Simulation summary

compound & space group & case & functional & remark & result \\
\hline
initially bare diamond(100), with symmetric dimers (2×1), after adsorbing 4.0 Cl per nm² & - & removal of one surface atom as CCl(g), 1.01 nm² cell & r²SCAN+rVV10 & not checked against measurements; an upper bound; its electronic state is in doubt; r2SCAN+rVV10's magnetism here may be an artefact & lowest removal energy found among the sites, with any ligands supplied by the surface 8.40 eV \\
NbAl$_{3}$ (niobium trialuminide) & I4/mmm & P bound to the Nb vacancy, P in 8-fold Al coordination & r²SCAN+rVV10 on rescaled r²SCAN geometries & not checked against measurements & vacancy trapping energy of interstitial phosphorus neglecting zero-point energy (positive when trapping is favorable) 3.78 eV; P–vacancy binding energy (relative to interstitial P, positive for attraction, with r2SCAN ZPE correction) 3.80 eV \\
HfSSe/ZrS$_{2}$ heterobilayer (top/bottom) in AbC/BaC stacking, upper layer Se-Hf-S bottom to top & - & registry given bottom first, anions in caps, strained to a shared lattice constant a & rev-vdW-DF2 & not checked against measurements & E$_{VBM}$ − E$_{vac}$ (top side) -5.901 eV; E$_{CBM}$ − E$_{vac}$ (top side) -5.512 eV \\
pristine α-Al$_{2}$O$_{3}$(1$\bar{1}$02) & - & etch step *AlCl + HCl(g) → *AlCl-Cl + H (on 1 O) (HCl splitting its H-Cl bond; once the site has reacted with 1 HCl), 1.22 nm² surface cell & r²SCAN+rVV10 & not checked against measurements; other bonds change too & energy change on forming the product from the separated reactants -1.38 eV \\